First-principles data

Co4VO10P (space group C2, no. 5)
functional: r²SCAN+U
largest altermagnetic splitting: 0.33 eV
mean altermagnetic splitting: 0.080 eV
lead of the best altermagnetic order over the best other: 20.3 meV per magnetic atom

OsInO4 (space group P21212, no. 18)
functional: DFT (r2SCAN)
largest altermagnetic splitting: 0.24 eV
mean altermagnetic splitting: 0.059 eV
lead of the best altermagnetic order over the best other: -0.3 meV per magnetic atom

CoBaO2 (space group I-42d, no. 122)
functional: r²SCAN+U
largest altermagnetic splitting: 0.07 eV
lead of the best altermagnetic order over the best other: 4.9 meV per magnetic atom

VFeO3 (space group R3c, no. 161)
functional: r²SCAN+U
largest altermagnetic splitting: 0.15 eV
mean altermagnetic splitting: 0.040 eV
lead of the best altermagnetic order over the best other: 21.6 meV per magnetic atom

Fe2O(AsO4) (space group Pnma)
functional: r²SCAN+U
largest altermagnetic splitting: 0.06 eV
mean altermagnetic splitting: 0.004 eV
lead of the best altermagnetic order over the best other: 15.4 meV per magnetic atom

V2ZrO4 (space group P4122, no. 91)
functional: r²SCAN+U
largest altermagnetic splitting: 0.14 eV
mean altermagnetic splitting: 0.022 eV
lead of the best altermagnetic order over the best other: 19.7 meV per magnetic atom